Computed values

HSE06 ΔSCF on r2SCAN geometries predicts that an O atom (neighbours Ga at 1.82 Å (which has 4 O), Ga at 1.83 Å (4 O), Ga at 2.18 Å (5 O); 2.43 Å from the defect) at an O vacancy (charge +2; the missing O was bonded to 3 Ga; nearest metals Ga at 1.9 Å, Ga at 2.1 Å, Ga at 2.4 Å, Ga at 3.5 Å and Ga at 3.5 Å) in amorphous Ga2O3 (remark: not checked against measurements; a learned potential made the glass; without the cell's charged background, about 0.2 eV higher per unit of positive charge) has an O 1s binding energy relative to the average for oxygen in the defect-free film of 0.01 eV.
DFT (r2SCAN) gives a single added water, H₂O or 2OH, in amorphous Ga–Zn–O (Ga:Zn = 1:2 at.) (at a site beside a void where it rests at charge 0 as two hydroxyls, with O bonded to Zn at 1.98 Å, Zn at 2.00 Å, Zn at 2.11 Å, and O bonded to Zn at 1.89 Å, Zn at 1.94 Å, Zn at 2.22 Å, Fermi level at the conduction band minimum, against water vapour) (remark: a learned potential made the glass; not checked against measurements, and a related check on crystals missed; without dispersion; one site in one model) an E^f (q = 0) of -1.65 eV.
PBE0-D3(BJ) on r2SCAN+rVV10 geometries predicts that one NH3 molecule in GeS$_{2}$ glass (remark: not checked against measurements; a learned potential made the glass; in some cells one of the path's saddles is unconfirmed, so the barrier may be too low, or a lower path may be missing, or the barrier is only a lower bound for its path, or the top is approximate, as no saddle converged) has a median permeation barrier over 5 cells (highest point on the lowest-barrier path through the glass, relative to the free gas) of -0.08 eV and a 5-cell median of the bottleneck energy on the easiest diffusion path through the glass, relative to the most stable site of 1.17 eV.
DD-RSH-CAM predicts that Ni$_\text{Al}$ in normal spinel MgAl$_{2}$O$_{4}$ has a shortest Ni–O bond length, q = +1 of 1.89 angstrom, a Ni displacement from the ideal lattice site, charge state +1 of 0.00 angstrom, a shortest Ni–O bond length, q = 0 of 1.96 angstrom, a Ni displacement from the ideal lattice site, charge state 0 of 0.00 angstrom, a shortest Ni–O bond length, q = -1 of 2.06 angstrom and a Ni displacement from the ideal lattice site, charge state -1 of 0.00 angstrom.
LAK on r2SCAN geometries gives an O atom (bonded to 1 In, 2 Ga and 1 Zn; 3.29 Å from the defect) at interstitial H (charge +1; as a hydroxyl; nearest metals In at 2.4 Å, In at 2.6 Å, Ga at 3.0 Å, In at 3.1 Å and In at 3.3 Å) in amorphous InGaZnO_x (In/Ga/Zn molar ratio 3/2/1) (remark: such values missed their lab check; a learned potential made the glass) a nuclear quadrupole coupling constant C_Q of ¹⁷O of 3.52 MHz.
r2SCAN+rVV10 gives a C atom (in C4H10AlO; bonded to 3 H and Al) of the adsorbed product of the step AlMe2(OiPr) → AlMe(OiPr)* + Me* on pristine Al(111) (coverage 0.91 per nm²) (remark: the product may have lower forms) a C–H bond length of 1.09 angstrom, a C–Al bond length of 1.95 angstrom and a perpendicular height above the outermost heavy atom of the adsorbate-free substrate of 3.9 angstrom.
rev-vdW-DF2 predicts that SiFI₂* → SiI₂* + F* on the Mo/Si-terminated (110) surface of tetragonal MoSi₂ (remark: not checked against measurements) has a ΔE$_{rxn}$ (species adsorbed separately) of 0.71 eV.
harmonic transition-state theory on rev-vdW-DF2 gives the reaction Ru(CO)4* → Ru(CO)3* + CO* on Al-terminated RuAl(100) precovered with 1.9 CH3CH(CH2)CH3 per nm² (1.07 nm² cell) (remark: this method missed its lab check on clean surfaces' barriers; may be too fast, as any rise to the separated fragments isn't counted) a log10 γ (reaction probability per gas-phase collision with the surface, no blocking by the layer, 300 °C) of 0.0.
LC-ωPBE-D3(BJ)/SMD//B3LYP-D4 predicts that OH⁻-mediated Si–O bond scission in aqueous Si(OH)$_{3}$-OSi(CH$_{3}$)$_{3}$ (a molecular model of a silylated oxide or low-dielectric-constant film) (3 further explicit waters, etchant at 1 mol/L, associative path) (remark: this method missed its lab check) has a ΔG$_{RC}$ relative to isolated reactants (T = 25 °C) of -3.9 kJ mol⁻¹, a ΔG$_{TS1}$ relative to the sum of the isolated reactants (Si–O bond making, T = 25 °C) of 51.3 kJ mol⁻¹, a ΔG$_{IM}$ relative to the sum of the isolated reactants (adduct intermediate, T = 25 °C) of 31.1 kJ mol⁻¹, a ΔG(isolated reactants → transition state 2) for cleavage of the Si–O bond at 25 °C of 48.4 kJ mol⁻¹ and a G$_{rel}$ of the product complex (25 °C, reference: infinitely separated reactants) of 12.6 kJ mol⁻¹.
RPBE ΔSCF on r2SCAN+rVV10 geometries predicts that a C atom (bonded to 3 H and N; one of 4 alike) of intact adsorbed Mo(NtBu)2(NMe2)2 on pristine Mo(110) (coverage 0.65 per nm²) (remark: its lab check passed, but had no case like this; at best metastable, as a reacted form is lower) has a C 1s BE (vs. E$_{F}$, one-point calibration to experiment) of 285.40 eV.
DFT (r2SCAN) gives vacancy-mediated migration of Ni in Ti (P6$_{3}$/mmc) (on Ti's site, paired with a vacancy of Ti) (remark: not checked against measurements; a lower path may be missing) an in-plane migration barrier, (001) plane of 0.92 eV and a highest transition-state energy among the impurity hops, referenced to the ground-state impurity–vacancy complex of 0.92 eV.
r2SCAN+rVV10 predicts that Co(CO)$_{3}$(NO) on clean monoclinic ZrO$_{2}$($\bar{1}$11) (coverage 0.75 per nm², intact) (remark: not checked against measurements) has an E$_{ad}$ (negative values indicate attraction to the surface) of -1.39 eV.
optB88-vdW//rev-vdW-DF2 gives the reaction Ru(C2H5)Cp(CO)2* → Ru(C2H5)(CO)2* + (Cp)* on Ru(10-15) precovered with 8.9 CO per nm² (1.69 nm² cell) (remark: the same calculation in rev-vdW-DF2 missed its lab check on clean surfaces' barriers; the barrier may be far too high, as the path may not begin at the reactant's lowest pose; DFT didn't follow the whole path) a forward activation barrier from the adsorbed reactant of 1.39 eV.
binary-encounter-Bethe (BEB) theory on G0W0 levels//ωB97X-D3(BJ) predicts that gaseous SiMeI (name: iodo(methyl)silicon) (remark: this method missed its lab check) has a total electron ionization (EI) cross-section maximum of 12.8 Å².
rev-vdW-DF2 gives CH$_{2}$ on η2-CuAl(001) with mixed Al/Cu termination (cell axes ordered b < c < a) a Bader net charge Q$_{ads}$ of -1.34 e, a work function change upon adsorption at one adsorbate per 1.23 nm² of 0.17 eV and a highest unscaled harmonic adsorbate frequency ω$_{max}$ of 2972 cm-1.
r2SCAN + harmonic transition-state theory predicts that migration of the He interstitial in W (Pm$\bar{3}$n) (remark: not checked against measurements; rough, as the barrier is comparable to kT; most of the impurity would be trapped at vacancies, so a measured diffusivity would be lower) has a common logarithm of the diffusion constant in m² s⁻¹ at 100 °C of -8.4, a common logarithm of the diffusion constant in m² s⁻¹ at 400 °C of -7.8, a common logarithm of the diffusion constant in m² s⁻¹ at 800 °C of -7.6, an activation energy for diffusion from the Arrhenius slope at 400 °C of 0.09 eV and a log10 D$_{0}$ (D$_{0}$ in m²/s, T = 400 °C) of -7.1.